WC in P6̄m2, no. 187 (WC-type structure, in shear on (10-11) along [-12-10], other stresses relaxed) was studied in RPBE (remark: not checked against measurements), where its shear strain (engineering) at peak stress equals 19.5 %.